Cs2SnHg2Te4 (space group C2/m) by PBEsol (remark: without LO-TO splitting) => highest optical phonon frequency at Γ 138 cm⁻¹
Ca5Ag (space group C2/m), neutral Ag vacancy, 36-atom cell, Ca-rich by PET-MAD-S 1.6 (machine-learned potential) => E_form 0.38 eV
Pt2Au3 (space group R-3m), (10-11) surface, 9.8 Å film by PBEsol => specific surface energy 1.56 J/m²
(11-20)-oriented InSnRbCl6 surface (space group P312, trigonal), 7.0 Å thick film by HSE06 => specific surface energy 0.04 J/m²
InGa4AlN6 (space group R3), neutral Al-on-Ga antisite (site 2 of 2), 24-atom cell, from the pure elements by WC (remark: doubtful: it includes the strain energy of another functional's geometry) => E_form -1.98 eV
(001)-oriented Pt2Co5 surface (space group C2/m, monoclinic), 17.1 Å thick film by HSEsol => magnetization M 1.56 μB/atom
Y3Cu4Si2 (space group C2/m), (001) surface, 7.7 Å film by HSE06 (remark: doubtful: it includes the strain energy of another functional's geometry) => specific surface energy 1.19 J/m²
(010)-oriented Al7Co2Fe2 surface (space group C2/m, monoclinic), 3.7 Å thick film by HSE03 (remark: doubtful: it includes the strain energy of another functional's geometry) => specific surface energy 1.92 J/m²